Computed values

HSE06 gives neutral V_Se (next to 3 Li, 2 Mn and 1 Sc) in monoclinic Li₂MnScSe₄ in P2/m (32-site supercell) a DOS within ~0.4 eV of EF of 0.080 states/eV per atom, a degree of spin polarisation around EF of 98.84 %, a cell spin magnetic moment of 18 μ_B and a maximum local spin moment of 4.560 μ_B.

TASK gives tetragonal AgAl₃Ni₂ in P4/mmm a DOS within ~0.4 eV of EF of 0.305 states/eV per atom.

AM05 gives tetragonal barium aluminum sulfide (BaAl₂S₄) in P4/nbm a V/N of 25.3 Å³/atom.

r2SCAN predicts that orthorhombic Rh₅Sn₃ in Cmmm has a DOS within ~0.4 eV of EF of 0.502 states/eV per atom.

PBEsol predicts that a (112̄0) slab of trigonal AgCl₆CsTe in P312 (film 10.4 angstroms in thickness) has an ionisation energy of 6.27 eV.

PBEsol predicts that orthorhombic BNi₂Pt in Cmcm has a DOS within ~0.4 eV of EF of 0.713 states/eV per atom.

HSE06@PBE gives the (001) surface of NaMgSb in P4/nmm (7.6 Å film) an ionisation energy of 3.41 eV.

HSE06 predicts that a (100) slab of tetragonal MnPt₇Si₂ in I4/mmm (film 3.9 angstroms in thickness) (remark: not the ground state) has a net magnetization of 0.51 μB/atom.

r2SCAN+D3(BJ)-ATM predicts that Re substituting for Sn in Ruddlesden-Popper Ba2SnO4 in I4/mmm (1 in 5) (remark: doubtful: differences from other cells or methods may come from unequal k-meshes, smearings or other settings) has a maximum local spin moment of 1.679 μ_B.

r2SCAN predicts that a neutral In vacancy (site 4 of 4) in Mg2In9Sn in P4/mmm (24-atom cell) has an average outward displacement of the defect's nearest neighbors of -0.081 Å and a max. displacement of host atoms of 0.276 Å.

PET-OMat-S (machine-learned potential) predicts that monoclinic GeN₂Sr₆ in C2/m has a Voigt–Reuss–Hill shear modulus of 16.33 GPa, a Young's modulus E in the Hill approximation of 41.34 GPa, an isotropic Poisson ratio (VRH) of 0.266, a longitudinal sound velocity vl (polycrystalline) of 3.764 km s⁻¹, a speed of sound (shear waves, polycrystal) of 2.126 km s⁻¹ and a Debye temperature from elastic wave velocities of 221.8 K.

TM gives Hf_Mo (site 3 of 4) in monoclinic Mo₇Pt₃W₂ in Pm (1 in every 14 substituted) (remark: doubtful: it includes the strain energy of another functional's geometry) a substitutional energy of -0.45 eV.

SevenNet-l3i5 (machine-learned potential) gives tetragonal Ir₅MnV₄ in P4/mmm a Voigt–Reuss–Hill shear modulus of 114.7 GPa, a Young's modulus E in the Hill approximation of 302.9 GPa, an elastic stiffness coefficient c11 of 442.4 GPa, an elastic stiffness coefficient c12 of 147.9 GPa, an elastic stiffness coefficient c13 of 236.5 GPa and an elastic stiffness coefficient c33 of 408.8 GPa.

PBEsol gives a (100) slab of triclinic HgS₂Sn in P1̄ (film 7.5 angstroms in thickness) a vacuum work function of 5.01 eV.

r2SCAN+rVV10+SOC predicts that Zn_Ge (site 1 of 2) in hexagonal dinickel germanide (Ni₂Ge) in P6̄2m (1 in every 9 substituted) has a substitutional energy of 0.82 eV.

TASK predicts that tetragonal AgFeZr₄ in P4/mcc has a DOS within ~0.4 eV of EF of 0.923 states/eV per atom.

MACE-MPA-0 (machine-learned potential) gives SrCa2Ga2 in P4/mbm (remark: doubtful: it relaxed to a cell whose proportions differ from the given one's by over 8%; without LO-TO splitting) a highest Γ-point phonon frequency of 167 cm-1.

AM05 gives beta-MoB in Cmcm a DOS within ~0.4 eV of EF of 0.442 states/eV per atom.

PBEsol+DMFT predicts that monoclinic Li₃Ni₂O₆Sb in C2/m has a maximum dynamically screened moment of a d shell in the paramagnetic state of 1.880 μ_B and a largest equal-time local magnetic moment of any d shell of 1.911 μ_B.

r2SCAN predicts that Y substituting for Gd in GdAg2 in I4/mmm (1 in 9) has a substitutional energy of -0.25 eV.

PBEsol predicts that P_S (next to 1 Hf and 2 Zr) in a sheet of HfS₆TaZr (1 in every 18 substituted) has a substitutional energy of 1.96 eV.

r2SCAN+rVV10 predicts that Ni_Cr in monoclinic CrGaSe₃ in Cc (1 in every 6 substituted) has a substitutional energy of 1.82 eV.

r2SCAN predicts that tetragonal Hf₄O₅ in I4/m has a V/N of 11.8 Å³/atom.

r2SCAN gives a (100) slab of tetragonal FrH₂Na in P4/nmm (film 13.5 angstroms in thickness) an ionisation energy of 3.81 eV.